Calculated properties

[DFT-HSE06] rhombohedral InAl2BP4 [R3m, #160], gallium on the aluminum site (site 1 of 2), 1 in 8: substitution energy E_sub = 0.5 eV
[MACE-MPA-0 (machine-learned potential)] tetragonal Ti2NbZn3 [P4/mmm, #123], zirconium on the titanium site, 1 in 8: substitution energy E_sub = 0.0 eV
[PET-OMAD-S (machine-learned potential)] AgCu2O4 [C2/c], Pt substituting for Cu, 1 in 8: substitution energy E_sub = 0.0 eV
[DFT-r2SCAN] rhombohedral KScTl2I6 [R3, #146], bromine on the iodine site (site 1 of 2), 1 in 18: substitution energy E_sub = -0.6 eV
[DFT-PBEsol] CdZnS2 [I-4m2], Te substituting for S (next to 2 Cd and 2 Zn), 1 in 16: substitution energy E_sub = 1.0 eV
[DFT-r2SCAN] monoclinic BaCaGeS4 [P21/m, #11], chlorine on the sulfur site (site 1 of 3), 1 in 16: substitution energy E_sub = 0.2 eV
[PET-MAD-S 1.6 (machine-learned potential)] orthorhombic In2GaP2Sb [Imm2, #44], silicon on the gallium site, 1 in 5: substitution energy E_sub = 0.8 eV
[rVV10] ZnSbI [C2/c], Ag substituting for Zn, 1 in 10: substitution energy E_sub = 0.7 eV
[SCAN+rVV10] trigonal ordered Hf0.75Ti0.25SSe [P-3m1, #164], bromine on the sulfur site (site 2 of 2), 1 in 12 (remark: doubtful: it includes the strain energy of another functional's geometry): substitution energy E_sub = 0.4 eV
[MACE-MPA-0 (machine-learned potential)] Heusler FeCo2Ge [Fm-3m, #225], chromium on the cobalt site, 1 in 16: substitution energy E_sub = 0.6 eV
[r2SCAN+rVV10] VPd2Cu [Fmmm], Cr substituting for V, 1 in 8 (remark: doubtful: it includes the strain energy of another functional's geometry): substitution energy E_sub = 0.4 eV
[DFT-r2SCAN] monoclinic Zr3Pd4Ge2Si2 [C2/m, #12], gallium on the silicon site, 1 in 6: substitution energy E_sub = 0.4 eV
[r2SCAN+rVV10] orthorhombic ordered Rb0.5Li0.5Cl [Cmcm, #63], selenium on the chlorine site (4-fold site), 1 in 24: substitution energy E_sub = 3.3 eV
[DFT-r2SCAN] tetragonal Ge3N4 (germanium(IV) nitride) [I41/amd, #141], iron on the germanium site (4-fold site), 1 in 12: substitution energy E_sub = 1.8 eV
[SevenNet-l3i5 (machine-learned potential)] orthorhombic TiTaRuCo [Pmmm, #47], manganese on the tantalum site, 1 in 8: substitution energy E_sub = -0.3 eV
[DFT-PBEsol] monoclinic ordered Cd0.6Hg0.4Se [Cm, #8], magnesium on the cadmium site (site 2 of 2), 1 in 9: substitution energy E_sub = -1.2 eV